Calculated properties

crystal & symmetry & system & method & result \\
\hline
HgCd$_{4}$S$_{5}$ & R3m & temperature: 300 & Boltzmann equation in PET-MAD, on a structure that the potential relaxed and DFT didn't & average κ$_{L}$ at 300 K (MLIP, BTE) 2.44 W/(m K); MLIP-BTE lattice thermal conductivity κ$_{L}$ in the best-conducting direction at 300 K 2.97 W/(m K); smallest principal value of the MLIP-based BTE lattice thermal conductivity tensor at 300 K 1.39 W/(m K); κ$_{ph}$ anisotropy ratio (max/min, 300 K, MLFF + BTE) 2.14; isotopically pure mean κ$_{L}$ at 300 K (MLIP, BTE) 2.49 W/(m K); average fractional linewidth Γ/ω at T = 300 K from the phonon BTE with an ML potential 2.69 % \\
Cu3In3SiSe8 & P-4 & - & DFT-HSE06 & calculated smallest direct band-gap energy E$_{g}$,dir 1.47 eV; density ρ 5.28 g/cm3; decomposition energy (negative if stable) 12 meV/atom \\
In$_{2}$BiTe & R-3m & - & r2SCAN+rVV10, with independent particles & optical constant k of the film at 193 nm 1.81; n (film, λ = 193 nm) 1.13 \\
Ba$_{2}$ZnAs$_{2}$ & Ibam & - & DFT-r2SCAN & magnetization M 0.0 Bohr magnetons per atom \\